| crystal | space group | system | method | share of κ_lat due to interband phonon tunnelling at room temperature (r2SCAN, Boltzmann equation, mass substitution on one element) [%] | four-phonon scattering fraction for heat-carrying modes at room temperature from the Boltzmann transport equation with r2SCAN and an altered atomic mass for one element [%] | phonon MFP at 50% κL accumulation at room temperature from the r2SCAN BTE with the atomic mass of one element modified [nm] | a-axis lattice thermal conductivity κ_lat at room temperature with mass substitution on one element (r2SCAN, phonon BTE) [W/mK] | phonon thermal conductivity along the b axis at room temperature from r²SCAN Boltzmann transport calculations with the mass of one atomic species modified [W/mK] | κph ∥ c (300 K, phonon BTE, DFT-r2SCAN, modified mass for one element) [W/mK] |
|---|---|---|---|---|---|---|---|---|---|
| Al2SiTe | I-42d | temperature: 300, mass of: Si, mass: 72.6 | Boltzmann equation in r2SCAN+rVV10, with Si's mass set to 72.6 | 0.69 | 10.1 | 383.1 | 24.05 | 24.05 | 21.81 |
| half-Heusler PbNiTi | - | temperature: 300, mass of: Pb, mass: 118.7 | Boltzmann equation in r2SCAN, with Pb's mass set to 118.7 | 1.00 | 6.0 | 70.7 | 13.11 | 13.11 | 13.11 |
| Be3SiAs2Te2 | P-4m2 | temperature: 300, mass of: Si, mass: 72.6 | Boltzmann equation in r2SCAN+rVV10, with Si's mass set to 72.6 | 0.08 | 8.4 | 147.9 | 63.58 | 63.58 | 37.94 |
| MgZn3S4 | P-43m | temperature: 300, mass of: Mg, mass: 9.0 | Boltzmann equation in r2SCAN, with Mg's mass set to 9 | 1.17 | 10.4 | 277.2 | 17.06 | 17.06 | 17.06 |
| Be2CuBS4 | I-42m | temperature: 300, mass of: Be, mass: 37.2 | Boltzmann equation in r2SCAN, with Be's mass set to 37.2 | 0.75 | 5.7 | 204.5 | 17.73 | 17.73 | 20.51 |
| ZnBeO2 | I-42d | temperature: 300, grain: 20, mass of: Zn, mass: 9.0 | Boltzmann equation in r2SCAN, with Zn's mass set to 9 | 0.66 | 4.1 | 87.8 | 80.22 | 80.22 | 71.12 |
| BiAl2Sb | R3m | temperature: 300, mass of: Bi, mass: 121.8 | Boltzmann equation in r2SCAN+rVV10, with Bi's mass set to 121.8 | 0.16 | 20.3 | 277.7 | 36.90 | 36.90 | 34.43 |
| TaBO4 | I4_1/amd | temperature: 300, mass of: B, mass: 27.0 | Boltzmann equation in r2SCAN, with B's mass set to 27 | 1.01 | 2.0 | 177.3 | 37.65 | 37.65 | 45.07 |
| ScAsO4 | Cmmm | temperature: 300, mass of: As, mass: 121.8 | Boltzmann equation in r2SCAN, with As's mass set to 121.8 | 2.43 | 5.2 | 31.9 | 11.18 | 18.90 | 28.48 |
| Be5Te4Se | R3m | temperature: 300, mass of: Be, mass: 5.0 | Boltzmann equation in r2SCAN+rVV10, with Be's mass set to 5 | 0.31 | 5.2 | 154.5 | 52.69 | 52.69 | 36.99 |
| ordered MgSe0.5S0.5 | R-3m | temperature: 300, mass of: S, mass: 79.0 | Boltzmann equation in r2SCAN+rVV10, with S's mass set to 79 | 2.85 | 11.2 | 19.4 | 6.84 | 6.84 | 8.39 |
| benitoite-type BaSi4O9 | - | temperature: 300, mass of: Ba, mass: 300.0 | Boltzmann equation in r2SCAN, with Ba's mass set to 300 | 11.87 | 9.7 | 7.6 | 3.19 | 3.19 | 8.41 |
| AlAsO4 | Cmmm | temperature: 300, grain: 20, mass of: As, mass: 27.0 | Boltzmann equation in r2SCAN, with As's mass set to 27 | 0.57 | 4.2 | 48.3 | 65.65 | 32.31 | 84.92 |
| AlMoO4 | C2/m | temperature: 300, mass of: Mo, mass: 183.8 | Boltzmann equation in r2SCAN, with Mo's mass set to 183.8 | 2.20 | 3.3 | 55.7 | 19.56 | 35.02 | 20.85 |
| PdGe2O6 | P4_2/mnm | temperature: 300, grain: 20, mass of: Pd, mass: 54.9 | Boltzmann equation in r2SCAN, with Pd's mass set to 54.9 | 1.37 | 4.9 | 84.6 | 30.13 | 30.13 | 40.33 |
| Zr3Y4O12 | P-1 | temperature: 300, mass of: Y, mass: 45.0 | Boltzmann equation in r2SCAN, with Y's mass set to 45 | 9.38 | 4.0 | 49.0 | 5.98 | 7.35 | 5.41 |